DFT results

When Ga₄SSeTe₂ (P3m1, trigonal) is calculated with PBE+D3(BJ) (remark: doubtful: the cell and its end members may not have kept one structure), the energy of mixing from Ga2TeSe and Ga2TeS in the P-6m2 structure is 1.575 meV/atom.